Calculated properties

HSE06 predicts that Ba2Rh2Zn (R-3m, no. 166) has an elastic modulus C11 of 96.32 GPa, an elastic modulus C12 of 37.13 GPa, an elastic modulus C13 of 1.86 GPa, an elastic modulus C33 of 32.65 GPa and an elastic modulus C44 of -2.22 GPa.
PET-OMAD-S (machine-learned potential) predicts that Cu2In3 (P-3m1, no. 164) has an elastic modulus C11 of 84.84 GPa, an elastic modulus C12 of 72.82 GPa, an elastic modulus C13 of 57.67 GPa, an elastic modulus C33 of 98.20 GPa and an elastic modulus C44 of 11.28 GPa.
PET-OMat-S (machine-learned potential) predicts that Al2RuTi (Fm-3m, no. 225) (remark: doubtful: the cell is unstable against strain in DFT) has an elastic modulus C11 of 137.3 GPa, an elastic modulus C12 of 150.1 GPa and an elastic modulus C44 of 87.06 GPa.
AM05 predicts that AsLi2Rb (Fm-3m, no. 225) (remark: doubtful: the cell is unstable against strain in DFT) has an elastic modulus C11 of 67.15 GPa, an elastic modulus C12 of 6.72 GPa and an elastic modulus C44 of -11.05 GPa.
PET-MAD-S 1.6 (machine-learned potential) gives In2CH2 (P-3m1) an elastic modulus C11 of 113.4 GPa, an elastic modulus C12 of 32.63 GPa, an elastic modulus C13 of 5.10 GPa, an elastic modulus C33 of 11.84 GPa and an elastic modulus C44 of -1.22 GPa.
PET-OMAD-S (machine-learned potential) gives Al3Au2Zn (P4/mmm, no. 123) an elastic modulus C11 of 94.68 GPa, an elastic modulus C12 of 103.5 GPa, an elastic modulus C13 of 83.61 GPa, an elastic modulus C33 of 241.2 GPa and an elastic modulus C44 of 27.47 GPa.
PBEsol predicts that Al2STe2 (I4_1md, no. 109) (remark: doubtful: the cell is unstable against strain in DFT) has an elastic modulus C11 of 66.06 GPa, an elastic modulus C12 of 13.92 GPa, an elastic modulus C13 of 6.10 GPa, an elastic modulus C33 of 33.65 GPa and an elastic modulus C44 of 12.39 GPa.
HSE06 predicts that BaMn2NAs (I4mm) (remark: doubtful: it relaxed to a cell whose proportions differ from the given one's by over 8%) has an elastic modulus C11 of 94.81 GPa, an elastic modulus C12 of -9.70 GPa, an elastic modulus C13 of 6.21 GPa, an elastic modulus C33 of 44.08 GPa, an elastic modulus C44 of -18.32 GPa and a maximum local spin moment of 4.178 μ_B.
LDA gives O2Sb2Se (I4/mmm, no. 139) an elastic modulus C11 of 186.1 GPa, an elastic modulus C12 of 99.01 GPa, an elastic modulus C13 of 52.40 GPa, an elastic modulus C33 of 139.9 GPa and an elastic modulus C44 of -1.42 GPa.
PBEsol gives Al (I4/mmm) (remark: doubtful: the cell is unstable against strain in DFT) an elastic modulus C11 of 36.07 GPa, an elastic modulus C12 of 114.7 GPa, an elastic modulus C13 of 65.46 GPa, an elastic modulus C33 of 124.2 GPa and an elastic modulus C44 of 34.68 GPa.
PET-MAD-S 1.6 (machine-learned potential) gives Ag4HfSc (P4/mmm, no. 123) an elastic modulus C11 of 111.6 GPa, an elastic modulus C12 of 111.9 GPa, an elastic modulus C13 of 74.55 GPa, an elastic modulus C33 of 170.4 GPa and an elastic modulus C44 of 50.11 GPa.
SevenNet-l3i5 (machine-learned potential) gives AlCu4Ni (P4/mmm, no. 123) (remark: doubtful: the cell is unstable against strain in DFT) an elastic modulus C11 of 121.8 GPa, an elastic modulus C12 of 139.0 GPa, an elastic modulus C13 of 127.7 GPa, an elastic modulus C33 of 152.1 GPa and an elastic modulus C44 of 64.57 GPa.